Simulation summary

Task: estimate the r2SCAN result for RbMnScF$_6$ in Ima2.
Answer: formation energy -3.54 eV per atom

Task: estimate the PBE result for KAlSe$_2$ in I$\bar{4}$2d.
Answer: formation energy -1.11 eV per atom

Q: What does r2SCAN give for LiCuBeGe in F$\bar{4}$3m?
A: The formation energy is 0.00 eV per atom.

Q: What does r2SCAN+rVV10 give for SrGaCl in P-3m1?
A: The formation energy is -1.67 eV per atom.

Task: estimate the r2SCAN+rVV10 result for Cs$_2$NaTiBr$_6$ in Fm$\bar{3}$m.
Answer: formation energy -1.81 eV per atom

Task: estimate the PBE result for W$_4$B$_2$P$_3$ in Pmm2.
Answer: formation energy -0.19 eV per atom

Task: estimate the r2SCAN+rVV10 result for Li$_3$Ba$_2$As$_4$ in Ibam.
Answer: formation energy -0.97 eV per atom

Q: What does r2SCAN give for FePd2Te in I4/mmm?
A: The formation energy is -0.03 eV per atom.

Q: What does r2SCAN give for Mn2NiP2 in P-4m2?
A: The formation energy is -0.60 eV per atom.

In the lab, LiOH(H2O) (monoclinic, C2/m) shows a formation enthalpy of -791 kJ/mol, or -1.37 eV/atom.
Task: estimate the optB86b-vdW result for LiOH·H2O in Cmc21.
Answer: formation energy -1.32 eV per atom

Q: What does r2SCAN+rVV10 give for BeGaReO6 in P21?
A: The formation energy is -2.06 eV per atom.

Q: What does r2SCAN give for Ca$_2$MgPd$_2$ in Immm?
A: The formation energy is -0.66 eV per atom.

Q: What does r2SCAN+rVV10 give for Rb$_2$PdS$_6$ in C2/m?
A: The formation energy is -0.64 eV per atom.

Task: estimate the r2SCAN+rVV10 result for Pa$_2$O$_4$S in R$\bar{3}$m.
Answer: formation energy -3.44 eV per atom

Q: What does r2SCAN give for GaAlGe$_2$Te$_2$ in P2$_1$/m?
A: The formation energy is -0.33 eV per atom.

Q: What does r2SCANh give for RbFeZnAs2 in I-4m2?
A: The formation energy is -0.47 eV per atom.

Q: What does r2SCAN give for Sr$_2$Lu$_6$O$_{11}$ in Pm?
A: The formation energy is -3.63 eV per atom.

Q: What does r2SCAN give for TaW$_3$B$_2$ in Fmm2?
A: The formation energy is -0.37 eV per atom.

Q: What does r2SCAN give for NdAu5As2 in P21/m, #11?
A: The formation energy is -0.43 eV per atom.

Task: estimate the r2SCAN+U result for Ba2NiPoO6 in Fm-3m.
Answer: formation energy -1.98 eV per atom

Task: estimate the r2SCAN result for Ti$_3$W$_2$C$_5$ in R$\bar{3}$m (no spin).
Answer: formation energy -0.69 eV per atom

Q: What does r2SCAN give for Co$_4$Fe$_3$Cr$_5$S$_{16}$ in P2?
A: The formation energy is -0.76 eV per atom.

Task: estimate the r2SCAN result for Co$_3$O$_2$F$_4$ in C2/m.
Answer: formation energy -1.83 eV per atom

Q: What does r2SCAN give for Zn$_2$TiGeN$_4$ in I$\bar{4}$?
A: The formation energy is -0.67 eV per atom.

Task: estimate the r2SCAN result for NaAuS in Fddd.
Answer: formation energy -0.79 eV per atom

Q: What does r2SCAN give for CaPtSi3 in I4mm?
A: The formation energy is -0.68 eV per atom.

Q: What does HSE06 give for Zn$_2$BeN$_2$ in P6$_3$/mmc?
A: The formation energy is -0.23 eV per atom.

Task: estimate the r2SCAN+rVV10 result for CuTaS$_3$ in Pnma.
Answer: formation energy -0.87 eV per atom

Q: What does r2SCAN give for Zn3Se3·8H2O in P21?
A: The formation energy is -0.98 eV per atom.

Q: What does r2SCAN+rVV10 give for RbInTeSe in Imm2?
A: The formation energy is -0.95 eV per atom.

Task: estimate the r2SCAN+U+rVV10 result for Mo$_3$O$_3$Cl$_{11}$ in P1.
Answer: formation energy -1.07 eV per atom

Task: estimate the r2SCAN+U result for Mn$_2$Cl$_5$ in P2$_1$.
Answer: formation energy -1.39 eV per atom